{"compound": "PbHg₄S₅", "space_group": "Imm2, No. 44", "system": "+1% biaxial strain in the (100) plane", "method": "PET-OMat-S (machine-learned potential)", "volume [A^3/atom]": 28.9}
{"compound": "V2NiGaN", "space_group": "P4/mmm", "method": "PET-OMat-S (machine-learned potential)", "volume [A^3/atom]": 11.7}